Computed values

LAK on r2SCAN geometries gives a Zn atom (bonded to 4 O; 2.36 Å from the defect) at interstitial H (charge +1; as a hydroxyl; nearest metals Zn at 2.4 Å, In at 2.8 Å, In at 2.8 Å, In at 2.9 Å and In at 3.2 Å) in amorphous In-Zn-O with In:Zn = 2:1 (remark: such values missed their lab check; a learned potential made the glass) a ⁶⁷Zn NQCC (C_Q) of 26.6 MHz.

r2SCAN+rVV10 gives the reaction GeH3* → GeH2* + H* (decomposition of an adsorbed fragment; the group's H moves to a surface Ge atom that is three or more bonds from its site, and its Ge atom bonds to a surface Ge atom that is two bonds from its site) at the two atoms of one dimer (Ge-GeH3 and Ge-H) on otherwise clean silicon (001)-(2×1) surface whose top atomic layer is germanium (2.36 nm² surface cell) (remark: this method missed its lab check on barriers; a state with two lone dangling bonds may have a lower, spin-polarized form) an activation energy of 0.98 eV and a backward reaction barrier of 1.04 eV.

PBEsol on HSE06 geometries predicts that Lu on Hf's site in monoclinic HfO2 (P21/c) (charge +1, spin 1, about C1 symmetry) (remark: a lower, rearranged state exists) has a N↑ − N↓ summed over all Hf atoms of -0.07 electrons, a N↑ − N↓ summed over all Lu atoms of 0.03 electrons and a N↑ − N↓ summed over all O atoms of 2.04 electrons.

HSE06 hybrid DFT predicts that Fe on Ga's site next to a vacancy of Ga in wurtzite GaN (P63mc) (net spin 2 μB at charge 0 and 3 μB at charge -1) (remark: the spin is unsure; may be a broken-symmetry spin state; such values missed their lab check) has a relaxation energy in charge state 0, from the equilibrium geometry of charge state -1 of 0.48 eV, a S_HR in charge state 0, from the geometry of charge state -1 of 11, an effective harmonic phonon energy of the q = 0 potential energy curve in the 0/-1 configuration coordinate diagram of 34 meV, a relaxation energy in charge state -1, from the equilibrium geometry of charge state 0 of 0.46 eV, a S_HR in charge state -1, from the geometry of charge state 0 of 10 and an effective harmonic phonon energy of the q = -1 potential energy curve in the 0/-1 configuration coordinate diagram of 37 meV.

r2SCAN+rVV10 predicts that the reaction Ta-N + H2 → Ta-H + H-N of one molecule with one Ta-N bond in amorphous Ta3N5 (at one 2.01 Å bond picked as typical, with the attacked Ta bonded to 6 N, and the leaving N to 4 Ta at angles of 87°, 94° and 152° to the bond, before the molecule comes) (remark: a learned potential made the glass) has a partial charge of the attacked tantalum from Bader analysis of 2.51 e and a leaving N Bader charge of -1.52 e.

RPBE//rev-vdW-DF2 predicts that the reaction Ru(CH2CHCHCH2)(PhEt)* → Ru(CH2CHCCH2)(PhEt)* + H* on Ru(10-15) precovered with 5.9 O per nm² (1.69 nm² cell, PhEt: ethylbenzene) (remark: the layer rearranges into a higher form than its reference, and a lower one may exist; the search may have missed a lower arrangement of the layer; it binds differently on the clean surface) has an E_TS(covered) − E_TS(clean), both relative to the gas phase of 2.11 eV.

PBEsol on HSE06 geometries gives B on Ga's site next to a vacancy of Ga in zinc-blende GaAs (F-43m) (charge -2, spin 1/2, about Cs symmetry, nucleus: As with 1 B at 2.13 Å and 2 Ga at 2.50 Å, with the most spin) a quadrupole coupling constant e²qQ/h of ⁷⁵As of 31.1 MHz and a net unpaired spin inside the atomic Voronoi polyhedron of 0.380 electrons.

r2SCAN meta-GGA gives Ti diffusion along the Σ3 (110) twist grain boundary in bcc Mo (remark: this method missed its lab check) a relative energy of substitutional Ti, referenced to the most stable Ti state there of 0.00 eV and a substitutional titanium–molybdenum vacancy pair energy relative to the most stable titanium state there of 2.68 eV.

harmonic transition-state theory on rev-vdW-DF2 predicts that the reaction Zr(CH3O)* + H* → Zr* + CH3OH* on Si-terminated ZrSi2(021) (axes c < a < b) (remark: this method missed its lab check on barriers; the path's real top is probably higher; only an estimate, as no saddle converged) has a lg(k_f/s⁻¹) at 200 °C, site-normalised, unit coverages of -12.0, a lg(k_f/s⁻¹) at 300 °C, site-normalised, unit coverages of -7.5, a lg(k_f/s⁻¹) at 400 °C, site-normalised, unit coverages of -4.3 and a log10(k_rev/s⁻¹) at 300 °C, per site at unit coverages of 11.0.

r2SCAN meta-GGA gives an O atom (bonded to 1 In and 2 Ga; 3.64 Å from the defect) at interstitial H (charge -1; as H on metal; nearest metals Ga at 1.8 Å, In at 1.9 Å, Zn at 3.0 Å, In at 3.4 Å and In at 3.4 Å) in In-Ga-Zn oxide (amorphous, 3:1:1 metal atomic ratio) (remark: such values missed their lab check; a learned potential made the glass; usually not the lowest form at this charge) a ¹⁷O quadrupole coupling constant (C_Q) of 4.74 MHz and a η (EFG) of 0.76.

PBEsol ΔSCF on r2SCAN+rVV10 geometries predicts that a surface Ga atom (bonded to 3 O, and to O of the adsorbate; 0.1 Å below the adsorbate-free surface's top heavy atom) beside intact adsorbed EtOH on bare (010)-oriented β-Ga₂O₃ surface (adsorption density 0.73 nm⁻²) (remark: its lab check passed, but had no case like this; the surface is metastable, as it has a lower form; its calibration, in a metal, may not carry over) has a Ga 2p3/2 BE (vs. E_vac of the adsorbate-free surface, one-point calibration to experiment) of 1122.79 eV.

HSE06-D3(BJ)//r2SCAN+rVV10 with a ωB97M-V cluster correction gives the etch step (*Ge)2(*GeI)GeI + HI(g) → (*Ge)2GeI2 + *GeHI (HI breaking the Ge-Ge dimer bond) on Ge(100)-2×1 with the dangling bond of every dimer atom saturated by one I (1.28 nm² surface cell) (remark: r2SCAN+rVV10 missed its lab check on barriers) an E(TS) − E(adsorbed reactants) of 2.67 eV, a barrier height relative to the separated reactants of 2.42 eV, a ΔE‡_rev of 1.55 eV and a largest energy rise from any state to a later one on the reaction profile (overall barrier) of 2.67 eV.

r2SCAN meta-GGA gives Cr in an interstitial position in bromellite (beryllia) (at the global minimum of its migration energy profile) (remark: not checked against measurements) an Ω_rel at q = 0 of 21.1 Å3.

r2SCAN on r2SCAN+rVV10 geometries predicts that a surface O atom (bonded to 3 Al; 2.4 Å below the adsorbate-free surface's top heavy atom) beside reacted aniline (turned into C6H8N (with H from the slab, with no bond to the surface)) on hydroxylated α-Al2O3(0001), with 5.1 terminal OH and 5.1 bridging OH per nm² (coverage 0.73 per nm²) (remark: other products may be lower) has a ground-state QTAIM charge of O of -1.66 e and a q_Bader(O) with the core hole (hole charge included) of -0.93 e.

r2SCAN+rVV10 gives a (111)-stacked superlattice of perovskite-structured BaTiO₃ and BaSnO₃ (alternating 3 and 1 cation planes, zero stress) (remark: not checked against measurements) an excess energy over a mechanical mixture of 0.75 perovskite BaTiO₃ and 0.25 perovskite BaSnO₃ of 8.4 meV per formula unit.

r2SCAN meta-GGA predicts that a Ga atom (bonded to 4 O; 3.84 Å from the defect) at an O vacancy (charge +2; the missing O was bonded to 1 Ga and 3 Zn; nearest metals Ga at 2.2 Å, Zn at 2.7 Å, Zn at 2.8 Å, Zn at 2.8 Å and Zn at 3.1 Å) in amorphous Ga-Zn-O with Ga:Zn = 1:1 (remark: such values missed their lab check; a learned potential made the glass; includes a lasting rearrangement of the glass) has a ⁷¹Ga NMR quadrupolar coupling parameter C_Q of 17.8 MHz and a η (EFG) of 0.70.